r2SCAN meta-GGA gives NaMg3(HPO4)2(PO4) (space group C2/c, #15) an energy offset between the first and second valence bands of 0.00 eV.
r2SCAN+rVV10 gives Cs3TcN3 (space group C2/m, #12) an energy offset between the first and second valence bands of 1.24 eV.